Simulation summary

When MgRh6P4 [P-6m2] (+2% (0001) biaxial strain, out-of-plane dimension fixed) is calculated with PET-MAD-S 1.6 (machine-learned potential), the energy relative to the unstrained structure is 14.58 meV/atom and the average in-plane normal stress (+ tensile, − compressive) is 8.181 GPa. When calcite-type gallium borate (under uniaxial strain of -0.5% in the [1-100] direction) is calculated with PET-OMAD-S (machine-learned potential), the energy relative to the unstrained structure is 0.225 meV/atom and the uniaxial stress (tension positive) is -1.692 GPa. When Sc2Ti2O7 [C2/m] (under uniaxial strain of +1.5% in the [100] direction) is calculated with DFT (PBEsol), the energy relative to the unstrained structure is 1.540 meV/atom and the uniaxial stress (tension positive) is 2.584 GPa. When Ag2S (silver sulfide) [Cmcm] (+2.4% (100) biaxial strain, out-of-plane dimension fixed) is calculated with DFT (PBEsol), the energy relative to the unstrained structure is 2.914 meV/atom and the average in-plane normal stress (+ tensile, − compressive) is 1.001 GPa. When ordered Sn0.2Ge0.8 [R3m] (+1.2% biaxial strain parallel to (010)) is calculated with MACE-MPA-0 (machine-learned potential), the energy relative to the unstrained structure is 2.578 meV/atom and the average in-plane normal stress (+ tensile, − compressive) is 1.327 GPa. When BaSrTi2O6 (BST50) [R3m] (-1% biaxial strain parallel to (0001)) is calculated with PBEsol+SOC, the energy relative to the unstrained structure is 2.902 meV/atom and the average in-plane normal stress (+ tensile, − compressive) is -3.755 GPa. We ran DFT (PBE) on ordered Cd0.5Zn0.5O [Cm] (-1.5% biaxial strain parallel to (001)) and found that its energy relative to the unstrained structure is 2.570 meV/atom and its average in-plane normal stress (+ tensile, − compressive) is -1.819 GPa. When K2BrI [P4/mmm] (+2.25% shear strain between [100] and [001]) is calculated with CHGNet 0.3.0 (machine-learned potential), the energy relative to the unstrained structure is 0.045 meV/atom and the shear stress is 0.017 GPa. We ran LAK on ordered Ga0.25Al0.75N [P3m1] (under uniaxial strain of +1.6% in the [0001] direction, other dimensions fixed) and found that its energy relative to the unstrained structure is 3.302 meV/atom and its uniaxial stress (tension positive) is 6.568 GPa. We ran DFT (PBEsol) on CdHg2Zn3O6 [Cm] (-3% biaxial strain parallel to (100)) and found that its energy relative to the unstrained structure is 8.537 meV/atom and its average in-plane normal stress (+ tensile, − compressive) is -3.050 GPa. We ran r2SCAN+D3(BJ) on ordered WS0.5Se1.5 [Pmn21] (+3.6% shear, axes [100] and [010]) and found that its energy relative to the unstrained structure is 1.305 meV/atom and its shear stress is 0.556 GPa. When ordered Ga0.5Al0.5Sb [P3m1] (-4.5% biaxial strain parallel to (11-20)) is calculated with PET-OMat-S (machine-learned potential), the energy relative to the unstrained structure is 35.93 meV/atom and the average in-plane normal stress (+ tensile, − compressive) is -4.128 GPa. We ran PET-OMAD-S (machine-learned potential) on InGa2Al2As5 [Cm] (-1% biaxial strain parallel to (001)) and found that its energy relative to the unstrained structure is 1.583 meV/atom and its average in-plane normal stress (+ tensile, − compressive) is -1.085 GPa. We ran DFT (PBEsol) on CuAu-ordered In0.5Ga0.5Sb (under uniaxial strain of -1% in the [110] direction) and found that its energy relative to the unstrained structure is 0.388 meV/atom and its uniaxial stress (tension positive) is -0.405 GPa. We ran MACE-MPA-0+D3(BJ) (machine-learned potential) on In3Ga4As3Sb4 [R3m] (+1.5% uniaxial strain along [0001]) and found that its energy relative to the unstrained structure is 1.677 meV/atom and its uniaxial stress (tension positive) is 1.245 GPa. We ran DFT (PBEsol) on La3Sc3Tl2C2 [P-4m2] (-1.5% biaxial strain parallel to (001)) and found that its energy relative to the unstrained structure is 4.968 meV/atom and its average in-plane normal stress (+ tensile, − compressive) is -2.316 GPa. When ScIn2GaO6 [R3] (-3.6% biaxial strain in the (0001) plane) is calculated with SevenNet-l3i5 (machine-learned potential), the energy relative to the unstrained structure is 32.79 meV/atom and the average in-plane normal stress (+ tensile, − compressive) is -12.33 GPa. When a 2D form of MnBi2Te4 (under an in-plane biaxial strain of +0.8%) is calculated with SevenNet-0 (machine-learned potential), the energy relative to the unstrained structure is 0.674 meV/atom and the mean normal membrane stress (tension positive) is 0.574 N/m. When MgCdHgSe3 [P3m1] (+1.6% biaxial strain in the (11-20) plane, other dimensions held) is calculated with MACE-MPA-0 (machine-learned potential), the energy relative to the unstrained structure is 4.170 meV/atom and the average in-plane normal stress (+ tensile, − compressive) is 1.374 GPa. When Pt4CuAl10 [I4/mmm] (under uniaxial strain of -2.4% in the [110] direction) is calculated with EAM (force field), the energy relative to the unstrained structure is 1.402 meV/atom and the uniaxial stress (tension positive) is -1.165 GPa. We ran SevenNet-l3i5 (machine-learned potential) on CsLaZr2O6 [Amm2] (-1% uniaxial strain along [010]) and found that its energy relative to the unstrained structure is 0.932 meV/atom and its uniaxial stress (tension positive) is -1.956 GPa. When TaNbW2S4Se4 [P-6m2] (-1.6% biaxial strain parallel to (0001)) is calculated with optB88-vdW (remark: doubtful: it includes the strain energy of another functional's geometry), the energy relative to the unstrained structure is 22.71 meV/atom. When ordered In0.25Ga0.75P [Cm] (+3.6% (100) biaxial strain, out-of-plane dimension fixed) is calculated with PET-MAD-S 1.6 (machine-learned potential), the energy relative to the unstrained structure is 29.64 meV/atom and the average in-plane normal stress (+ tensile, − compressive) is 5.717 GPa. We ran Tersoff (force field) on 39R-silicon carbide (+4.5% (0001) biaxial strain, out-of-plane dimension fixed) and found that its energy relative to the unstrained structure is 71.71 meV/atom and its average in-plane normal stress (+ tensile, − compressive) is 22.34 GPa. We ran PET-OMat-S (machine-learned potential) on Sr2HfMnO6 [P4/mmm] (under uniaxial strain of -2% in the [001] direction) (remark: not the ground state) and found that its energy relative to the unstrained structure is 4.955 meV/atom and its uniaxial stress (tension positive) is -6.261 GPa. We ran rigid-ion Morse (force field) on ZnSiO3 (zinc metasilicate) [Cm] (-1% biaxial strain parallel to (001)) and found that its energy relative to the unstrained structure is 2.238 meV/atom and its average in-plane normal stress (+ tensile, − compressive) is -3.586 GPa. We ran PET-MAD-S 1.6 (machine-learned potential) on monoclinic tungsten trioxide [P21/c] (under uniaxial strain of -2% in the [010] direction) and found that its energy relative to the unstrained structure is 2.291 meV/atom and its uniaxial stress (tension positive) is -3.159 GPa. When Mg2Cd2S3Se [Cmmm] (-2% biaxial strain parallel to (010)) is calculated with PET-OMAD-S (machine-learned potential), the energy relative to the unstrained structure is 7.852 meV/atom and the average in-plane normal stress (+ tensile, − compressive) is -3.420 GPa. We ran r2SCAN meta-GGA on Na9Ga4 [Cmcm] (+1% biaxial strain in the (001) plane) and found that its energy relative to the unstrained structure is 0.737 meV/atom and its average in-plane normal stress (+ tensile, − compressive) is 0.465 GPa. We ran PET-OMat-S (machine-learned potential) on RuCoNiSi6 [P3m1] (-0.75% biaxial strain parallel to (0001)) and found that its energy relative to the unstrained structure is 0.639 meV/atom and its average in-plane normal stress (+ tensile, − compressive) is -1.035 GPa. When CdZnSeTe [R3m] (-1.2% biaxial strain parallel to (10-10)) is calculated with DFT (PBE), the energy relative to the unstrained structure is 2.199 meV/atom and the average in-plane normal stress (+ tensile, − compressive) is -0.943 GPa. When ordered Ga0.5Al0.5N [R-3m] (+2% biaxial strain parallel to (0001)) is calculated with PET-MAD-S 1.6 (machine-learned potential), the energy relative to the unstrained structure is 14.26 meV/atom and the average in-plane normal stress (+ tensile, − compressive) is 12.61 GPa.